Calculated properties

Within hybrid DFT (HSE06), an O vacancy with added F near the interface of amorphous La2O3 on amorphous SiO2 (1.8 Å into the amorphous La2O3 from interface 1) (remark: one site in one model; not checked against measurements) is found to have an energy required to remove the F atom to a free neutral atom at fixed defect charge 0 of 7.12 eV.
An O atom (bonded to 2 In and 2 Ga at 1.92 to 2.24 Å) in amorphous mixed oxide of indium, gallium and zinc in the atomic proportions 3:2:1 (defect-free, quenched sample 7) was studied in HSE06 on r2SCAN geometries (remark: such values missed their lab check; a learned potential made the glass), where its ¹⁷O QCC (C_Q) equals 3.58 MHz.